formula	symmetry	case	method	remark	result
gaseous CrI2⁻	-	sextet, anion of: chromium diiodide	ωB97X-D3(BJ)	-	Hirshfeld charge of the chromium atom 0.01 e; q_Hirshfeld per I atom -0.51 e; integrated spin density on the Cr atom (Hirshfeld partitioning) 4.77; Hirshfeld ρs per I atom 0.11
LaAlO3 (amorphous)	-	reaction La-O + HF → La-F + H-O of one molecule with one La-O bond, attack at La 6-fold coordinated by O, leaving O 3-fold coordinated by La at 118° and 127° to the reacting bond, one 2.22 Å bond chosen for low product energy	r2SCAN+rVV10	this method missed its lab check on reaction energies; a learned potential made the glass; other bonds change too; the search is unsure in glasses with a metal; the molecule falls apart with no barrier; the attacked bond doesn't fully break	ΔG_rxn (25 °C, each gas at 1 bar) -2.10 eV; ΔG_rxn (400 °C, each gas at 1 bar) -1.53 eV; ΔG_rxn (900 °C, each gas at 1 bar) -0.79 eV
amorphous indium gallium zinc oxide with an atomic ratio of In:Ga:Zn = 2:1:2	-	Zn atom (bonded to 4 O; 3.07 Å from the defect) at interstitial H (charge -1; as H on metal; nearest metals In at 1.9 Å, In at 2.0 Å, Zn at 3.1 Å, Zn at 3.3 Å and Zn at 3.5 Å)	HSE06 on r2SCAN geometries	such values missed their lab check; a learned potential made the glass; usually not the lowest form at this charge; includes a lasting rearrangement of the glass	zinc-67 quadrupolar coupling C_Q -24.0 MHz
Ge–H bond cleavage in the germanium cluster model GeH(GeH3)2-H by OH⁻ in aqueous solution	-	direct mechanism with no adduct intermediate, 6 additional explicit waters, etchant concentration 1 mol/L	PBE0-D3(BJ)/SMD//B3LYP-D4	this method missed its lab check; the change with temperature is unreliable; ωB97M-V's barriers for Ge and SiGe are far above those from measured etch rates	log10 k (Eyring, per bond, k in s⁻¹, 80 °C, 1 M etchant) -6.4
gaseous Ta(OH)⁺	-	quartet, cation of: hydroxotantalum	B2GP-PLYP-D3(BJ)//ωB97X-D3(BJ)	the doublet is spin-contaminated, so the true gap may differ much; a ground state's spin is unsure	electronic energy of the doublet relative to the quartet 0.23 eV
aluminum nitride	No. 186	ordered alloy with Sc substituting for 1 of 4 Al atoms, wurtzite, charge-neutral Al3ScN4 cell, space group P3m1, Sc occupying entire (0001) planes, (10-10)[-12-10] shear with all other stress components relaxed	r2SCAN	-	strain perpendicular to the slip plane at a shear strain of 1.4% 0.0 %; strain perpendicular to the slip plane at a shear strain of 3.5% 0.1 %; strain perpendicular to the slip plane at a shear strain of 7% 0.5 %; strain perpendicular to the slip plane at a shear strain of 10.5% 1.1 %; strain perpendicular to the slip plane at a shear strain of 14% 1.8 %; strain perpendicular to the slip plane at a shear strain of 17.5% 2.6 %
SiCl3F* dissociation to SiCl2F* and Cl* on Mo/Si-terminated t-MoSi2(110)	-	-	harmonic transition-state theory on RPBE//rev-vdW-DF2	the saddle has no imaginary mode on a rigid slab; the barrier may be too low, as DFT didn't follow the whole path	log10(k1/s⁻¹), forward step, T = 200 °C 8.5; log10(k1/s⁻¹), forward step, T = 300 °C 9.2; log10(k1/s⁻¹), forward step, T = 400 °C 9.7; log10(k_rev/s⁻¹) at 300 °C, per site at unit coverages 5.3; log10 of the reaction probability per gas-surface collision at 300 °C -4.4
CaCu5-type Cu5Sr	-	r2SCAN lattice parameters and atomic positions	r2SCAN+SOC	-	product of bulk resistivity and electron mean free path for current along a, with constant mean free path 14.3 ×10⁻¹⁶ Ω m²; c-axis ρ₀λ figure of merit in the constant-mean-free-path approximation 7.20 ×10⁻¹⁶ Ω m²; ρλ product (constant mean free path, from the direction-averaged conductivity) 10.8 ×10⁻¹⁶ Ω m²
gas-phase dissociation NiCl2(NMe3)⁺ (in loosely held pieces) → NiCl2⁺ + NMe3	-	-	ωB97M-V//ωB97X-D3(BJ)	not checked against measurements; a ground state's spin is unsure; spin-contaminated	reaction energy for dissociation at 0 K 3.96 eV
amorphous Si3N4, surface groups: 4.3 NH2/nm² + 4.3 NH/nm²	-	tetrakis(dimethylamido)hafnium adsorbed on a full inhibitor layer of hexafluoroacetylacetone (enol) (bound by Hhfac + NH2* → C5HO2F6* + NH3; 1.7 per nm²), 10 Pa gas pressure, 1.16 nm² cell	transition-state theory on HSE06-D3(BJ)//r2SCAN+rVV10	not checked against measurements; one patch of a glass that a learned potential made; the slab has a lower form; with estimated vibrations	log10 of the equilibrium fractional coverage by the intact molecule at 250 °C, ignoring reactions -10.4
an interstitial N2 molecule in amorphous In-Zn oxide (In:Zn = 5:1)	-	mean over sites beside voids, Fermi level at the conduction band minimum, against N2 gas	HSE06	a learned potential made the glass; not checked against measurements; without dispersion	formation energy in charge state 0 1.34 eV
W(110)/a-SiO2/W(110) stack with 1.8 extra O atoms per nm²	-	O atom (bonded to 1 Si at 1.64 Å and 2 W at 2.18 Å; 1.7 Å into the amorphous SiO2 from the electrode's outer plane) in a stack	LAK ΔSCF on r2SCAN geometries	atoms' shifts narrowly missed their lab check; one small model of the interface; the stack has a lower, rebuilt form; the oxide's binding energies are probably too high	O 1s BE (vs. EF, calibrated to one measured line) 531.21 eV